When N at the Rh/TiN coincidence interface (Rh(111) ∥ TiN(111), N-terminated) (A = 1.00 nm² per solute, coincidence lattice of 16:13 surface meshes, azimuthal rotation 13.9°, TiN strained by -0.4% and -0.4%) is calculated with RPBE (remark: not checked against measurements; an idealized interface, with no sites tried inside the TiN), the impurity segregation energy at the preferred site with respect to an interstitial position in bulk Rh (negative = exothermic) is -0.53 eV.
We ran RPBE on N at the Σ5 (210)[001] symmetric tilt grain boundary in fcc Rh (one solute atom per 0.81 nm²) (remark: the same calculation in r2SCAN missed its lab check) and found that its impurity segregation energy at the preferred site with respect to an interstitial position in bulk Rh (negative = exothermic) is -1.05 eV.
When H at the coincidence interface of Rh(111) with bcc Ta(110) (one solute atom per 0.75 nm², matched at 6:5 surface cells, rotated by 19.5°, Ta strained by -0.4% and -2.4%) is calculated with PBEsol (remark: not checked against measurements; an idealized interface, with no sites tried inside the Ta), the impurity segregation energy at the preferred site with respect to an interstitial position in bulk Rh (negative = exothermic) is -0.12 eV.
When B at the coincidence interface of Rh(111) with two sheets of graphene (one solute atom per 0.81 nm², matched at 13:16 surface cells, rotated by 13.9°, graphene strained by -1.6% and -1.6%) is calculated with r²SCAN+rVV10 (remark: not checked against measurements; an idealized interface, with no sites tried inside the graphene), the impurity segregation energy at the preferred site with respect to an interstitial position in bulk Rh (negative = exothermic) is -0.49 eV.
When O at the Rh(111)/β-Si₃N₄(0001) coincidence interface (preferred interstitial site, one solute in every 1.56 nm², 25:3 surface cells coincident, 30° twist, Si₃N₄ lattice strained by 2% and 2%) is calculated with r²SCAN (remark: not checked against measurements; an idealized interface, with no sites tried inside the Si3N4), the solute trapping energy relative to an interstitial site in bulk Rh, negative if trapped is -2.52 eV.
We ran r²SCAN on O at the Rh(111)/N-terminated wurtzite AlN(0001̄) coincidence interface (A = 0.75 nm² per solute, coincidence lattice of 4:3 surface meshes, azimuthal rotation 30°, AlN strained by -0.1% and -0.1%) (remark: not checked against measurements; an idealized interface, with no sites tried inside the AlN) and found that its impurity segregation energy at the preferred site with respect to an interstitial position in bulk Rh (negative = exothermic) is -1.32 eV.
When solute B at the coherent Rh(111)/Ru(0001) heterointerface (A = 0.75 nm² per solute, coincidence lattice of 1:1 surface meshes, azimuthal rotation 0°, Ru strained by -0.6% and -0.6%) is calculated with r²SCAN (remark: not checked against measurements; an idealized interface, with no sites tried inside the Ru), the impurity segregation energy at the preferred site with respect to an interstitial position in bulk Rh (negative = exothermic) is -0.07 eV.
We ran RPBE on O at the coincidence interface of Rh(111) with O-terminated α-quartz SiO2(0001) (A = 0.81 nm² per solute, coincidence lattice of 13:4 surface meshes, azimuthal rotation 13.9°, SiO₂ strained by -1.5% and -1.5%) (remark: not checked against measurements; an idealized interface, with no sites tried inside the SiO2) and found that its impurity segregation energy at the preferred site with respect to an interstitial position in bulk Rh (negative = exothermic) is -2.05 eV.
When C at the coincidence interface of Rh(111) with Ta-terminated WC-type TaN(0001) (one solute atom per 1.00 nm², matched at 16:13 surface cells, rotated by 13.9°, TaN strained by 1.5% and 1.5%) is calculated with r²SCAN (remark: not checked against measurements; an idealized interface, with no sites tried inside the TaN), the impurity segregation energy at the preferred site with respect to an interstitial position in bulk Rh (negative = exothermic) is -0.78 eV.